Computed values

We ran LDA on a sheet of GaS (two layers, turned 180°, S over a hollow) and found that its CBM depth below vacuum is 4.10 eV. When MnCoPt2Pd2Ni2 in #47 (superlattice period 1 + 1) is calculated with PBE, the average DOS within approximately ±0.4 eV of the Fermi level is 1.113 states/eV per atom, the spin polarization around the Fermi energy is -37.90 % and the largest local magnetic moment (spin contribution) is 3.505 μ_B. We ran MACE-MPA-0 (machine-learned potential) on ordered Hf0.5Ti0.5H2 in #123 (superlattice period 1 + 1) (remark: doubtful: it relaxed to a cell whose proportions differ from the given one's by over 8%) and found that its E_f is -0.56 eV atom⁻¹. We ran HSEsol on a freestanding sheet of zirconium disulphide (ZrS2) (180°-twisted bilayer, S-on-S stacking) and found that its ionization potential is 6.96 eV. When Ga6P5As in #8 is calculated with MACE-MPA-0+D3(BJ) (machine-learned potential), the E_f is -0.40 eV atom⁻¹. When Ni2GeSi in P21 is calculated with PBE, the theoretical band gap Eg is 0.00 eV. We ran PBE+D3(BJ) on WMoSe2S2 in P-6m2 (2 + 2 superlattice) and found that its crystal density is 7.502 g/cm³, its average distance from each atom to its closest neighbor is 2.469 angstrom, its cell parameter a is 3.214 angstrom, its lattice parameter c is 12.42 angstrom, its average bond length from S to its 3 closest atoms is 2.414 angstrom and its average bond length from Se to its 3 closest atoms is 2.523 angstrom. When a freestanding sheet of Si3H (180°-twisted bilayer, H-on-H stacking) is calculated with PBE0@PBE, the theoretical Eg^dir is 2.791 eV. We ran LDA on TiFeSn in #216 and found that its average DOS within approximately ±0.4 eV of the Fermi level is 1.463 states/eV per atom, its spin polarization around the Fermi energy is -20.72 % and its largest local magnetic moment (spin contribution) is 1.127 μ_B. We ran PBE on ZrCrCN in #156 and found that its magnetization M is 0.45 μ_B/atom. We ran PBE on YBiO2Cl2 in #11 (superlattice period 2 + 2) (remark: doubtful: it includes the strain energy of another functional's geometry) and found that its E_f is -2.14 eV atom⁻¹. When Cr3Si-type Nb3Sb is calculated with WC, the average DOS within approximately ±0.4 eV of the Fermi level is 0.608 states/eV per atom. When a freestanding sheet of SnZnSe2 (2L, θ = 0°, Se-over-hollow registry) is calculated with PBE+D3, the bilayer binding energy is 0.299 J m-2. We ran WC on AuNiPdSn in #156 and found that its average DOS within approximately ±0.4 eV of the Fermi level is 0.512 states/eV per atom. When Cu2PdSn in #31 is calculated with PBE, the average DOS within approximately ±0.4 eV of the Fermi level is 0.347 states/eV per atom. When Fe2CoPt3Rh2 in #25 is calculated with PBEsol, the average DOS within approximately ±0.4 eV of the Fermi level is 0.986 states/eV per atom, the spin polarization around the Fermi energy is -8.62 % and the largest local magnetic moment (spin contribution) is 3.150 μ_B. We ran r²SCAN+D3(BJ) on a freestanding sheet of dibismuth tritelluride (Bi2Te3) (180°-twisted bilayer, Te-on-Te stacking) and found that its CBM depth below vacuum is 4.22 eV. When Cd2ZnHgSe2Te2 in #6 (superlattice period 1 + 1) is calculated with PBEsol (remark: doubtful: it includes the strain energy of another functional's geometry), the E_f is -0.39 eV atom⁻¹. We ran PBE+D3(BJ) on a freestanding sheet of bismuth triselenide (Bi2Se3) and found that its cell parameter a is 4.117 angstrom, its average distance from each atom to its closest neighbor is 2.899 angstrom and its vertical distance between the top and bottom atoms is 7.045 angstrom. When rutile VO2 in P42/mnm is calculated with PBEsol, the average DOS within approximately ±0.4 eV of the Fermi level is 0.547 states/eV per atom, the spin polarization around the Fermi energy is 69.13 % and the largest local magnetic moment (spin contribution) is 1.016 μ_B. We ran GLLB-SC on Cd2Mg2SeTe3 in #25 and found that its orientationally averaged effective hole mass (harmonic average) is 0.376 mₑ. When a freestanding sheet of stannic selenide (SnSe2) (2L, θ = 0°, Se aligned over a deeper Se atom) is calculated with HSE06@PBE, the theoretical band gap Eg is 1.35 eV. We ran LDA on TiMoSiGe in P-6m2 (4 + 4 superlattice) (remark: doubtful: it includes the strain energy of another functional's geometry) and found that its E_f is -0.35 eV atom⁻¹. We ran PBE+rVV10L on a freestanding sheet of tantalum disulphide (TaS2) (two monolayers stacked with a 180° twist, sulfur above tantalum) and found that its average DOS within approximately ±0.2 eV of the Fermi level is 0.743 states/eV per atom.